{"compound": "C4Cl2N4O4", "space_group": "P2_1/c", "method": "r2SCAN+rVV10", "calculated lowest direct bandgap [eV]": 2.32}
{"compound": "C2FeO6Sr", "space_group": "P-1", "method": "HSE06", "calculated lowest direct bandgap [eV]": 3.94}
{"compound": "SrTiF6", "space_group": "R-3m", "method": "HSE06", "calculated lowest direct bandgap [eV]": 6.71, "calculated energy gap including spin-orbit interaction [eV]": 6.58}
{"compound": "hexagonal Bi2Ge2Te5", "space_group": "P-3m1", "method": "r2SCAN+rVV10", "calculated lowest direct bandgap [eV]": 0.76, "calculated energy gap including spin-orbit interaction [eV]": 0.00}
{"compound": "O3Sn2", "space_group": "R-3", "method": "GW (G0W0@r2SCAN)", "calculated lowest direct bandgap [eV]": 4.27, "VBM quasiparticle weight Z": 0.79, "quasiparticle residue at the bottom of the conduction band": 0.81, "calculated energy gap including spin-orbit interaction [eV]": 3.99, "calculated minimum vertical band gap in the presence of SOC [eV]": 4.25}
{"compound": "Ba2PuS6Th", "space_group": "P2_1/c", "method": "r2SCAN+rVV10", "calculated lowest direct bandgap [eV]": 0.90, "calculated energy gap including spin-orbit interaction [eV]": 0.95}
{"compound": "CoF6Ge", "space_group": "R-3", "method": "GW (G0W0@r2SCAN)", "calculated lowest direct bandgap [eV]": 6.62, "calculated energy gap including spin-orbit interaction [eV]": 6.59, "VBM quasiparticle weight Z": 0.76, "quasiparticle residue at the bottom of the conduction band": 0.86}
{"compound": "BOS", "space_group": "P1", "method": "HSE06", "calculated lowest direct bandgap [eV]": 3.29, "calculated energy gap including spin-orbit interaction [eV]": 2.18}
{"compound": "CeCl4H2Pr", "space_group": "P-6m2", "method": "HSE06", "remark": "4f levels left out", "calculated lowest direct bandgap [eV]": 4.34}
{"compound": "La3BeSbS7", "space_group": "P63", "method": "r2SCAN", "calculated lowest direct bandgap [eV]": 1.78, "calculated energy gap including spin-orbit interaction [eV]": 1.76}
{"compound": "F5PdRb2", "space_group": "P4/mmm", "method": "r2SCAN", "calculated lowest direct bandgap [eV]": 1.17}
{"compound": "CeCu2Li2S4", "space_group": "C2/m", "method": "HSE06", "calculated lowest direct bandgap [eV]": 1.50, "calculated energy gap including spin-orbit interaction [eV]": 1.31, "calculated minimum vertical band gap in the presence of SOC [eV]": 1.44}
{"compound": "MnNiNp2S5", "space_group": "Cmc2_1", "method": "HSE06", "calculated lowest direct bandgap [eV]": 1.23}
{"compound": "CrF6Sr2", "space_group": "P4_2/mnm", "method": "HSE06", "calculated lowest direct bandgap [eV]": 3.27}
{"compound": "Pu2ClF4", "space_group": "R-3m", "method": "HSE06", "calculated lowest direct bandgap [eV]": 0.11}
{"compound": "MgCdInCl5", "space_group": "C2/c", "method": "r2SCAN+rVV10", "calculated lowest direct bandgap [eV]": 3.34}